Calculated properties

| Crystal | Space group | Method | Volume [Å³/atom] |
|---|---|---|---|
| Mg4HgCd4S9 | P3m1 | r²SCAN | 24 |